Pt5Ni2Co5 [P-1, triclinic]; r2SCAN meta-GGA; mean atomic volume: 12.9 Å³ per atom
Pb12Ti10NbTcO36 [Fmm2]; r2SCAN meta-GGA; maximum local magnetic moment: 2.19 μB; magnetization: 0.00 T; energy of the lowest non-ferromagnetic order relative to the ferromagnetic state: -12 meV per magnetic atom
Hf8Li15N16 [P3m1, trigonal]; r2SCAN meta-GGA; E_form: -1.33 eV atom⁻¹
FeRh2Cu [Fm-3m]; r2SCAN meta-GGA; maximum local magnetic moment: 3.36 μB; magnetization: 0.00 T; Fermi-level spin polarization magnitude: 0.00 %; energy of the lowest non-ferromagnetic order relative to the ferromagnetic state: -6 meV per magnetic atom
MoTa3S8 [P6_3/mmc, hexagonal]; r2SCAN+rVV10; sliding energy barrier: 1.91 meV Å⁻²; sliding energy barrier (higher value if there are two interlayer gaps): 1.91 meV Å⁻²
Sn6Bi4La2O21 [Fdd2, orthorhombic]; r2SCAN meta-GGA; shear elastic modulus: 72 GPa; Young's modulus: 183 GPa
AlSc14GdBa16O40 [Pm, monoclinic]; r2SCAN meta-GGA; shear elastic modulus: 53 GPa; Young's modulus: 136 GPa
OsMg15Br6Cl26 [C2/m, monoclinic]; the study of doping limits (r2SCAN+rVV10, against HSE06's band edges); n-type doping limit below the conduction band minimum: 3.61 eV
K3BiTe3 [P213], (100) surface; r2SCAN+rVV10; surface energy γ: 0.28 J m-2
MgPbI4 [P2/m, monoclinic]; r2SCAN+rVV10; total magnetic moment per atom: 0.00 μB per atom
MoMgSrBaO6 [F-43m, cubic]; r2SCAN meta-GGA; density: 5.72 g/cm³; E_hull (compound itself excluded from the hull): 10 meV/atom; cohesive energy (E_coh): 5.71 eV atom⁻¹
MnPaGe [Pnma, orthorhombic]; r2SCAN meta-GGA; shear elastic modulus: 59 GPa; Young's modulus: 148 GPa
Ca2Sr2Ge2S3 [R-3m, rhombohedral]; r2SCAN+rVV10; total magnetic moment per atom: 0.00 μB per atom
Pd2Ni13Ta5 [I4/mmm, tetragonal]; r2SCAN meta-GGA; bulk modulus B: 241 GPa
TaSr2N3(110) surface [Cmcm, orthorhombic]; r2SCAN meta-GGA (remark: on (110), with the saddle 0.08 eV below the gas); r2SCAN H2(g) dissociative chemisorption barrier: 0 eV
Ge5As4 [P2_1/m, monoclinic]; r2SCAN meta-GGA; E_form: -0.04 eV atom⁻¹
HfCaN2 [I4_1/amd, tetragonal]; HSE06 hybrid DFT; calculated minimum direct band gap: 1.07 eV; calculated band gap in the presence of spin-orbit coupling: 1.02 eV
FeTb6Sb2 [P-62m, hexagonal]; r2SCAN meta-GGA (remark: 4f moments left out); maximum local magnetic moment: 2.71 μB; magnetization: 0.02 T; Fermi-level spin polarization magnitude: 27 %; energy of the lowest non-ferromagnetic order relative to the ferromagnetic state: 43 meV per magnetic atom
ZnNi2Ge3 [P-4m2, tetragonal]; r2SCAN meta-GGA; shear elastic modulus: 41 GPa; Young's modulus: 112 GPa
Sr3MnFeO6 [Cmcm]; r2SCAN+U; bulk modulus B: 124 GPa
Mg3Cs4As2S2 [Cccm, orthorhombic]; HSE06+D3; E_form: -1.12 eV atom⁻¹
ordered In0.5Al0.5P [I-42d, tetragonal]; r2SCAN+rVV10; shear elastic modulus: 42 GPa; Young's modulus: 107 GPa
VTiNaO4 [Pnma, orthorhombic]; r2SCAN meta-GGA; maximum local magnetic moment: 1.39 μB; magnetization: 0.00 T; energy of the lowest non-ferromagnetic order relative to the ferromagnetic state: -6 meV per magnetic atom
Ta2MnCu3Rb6Se4S8(021) surface [Fddd, orthorhombic]; r2SCAN meta-GGA; surface energy γ: 0.20 J m-2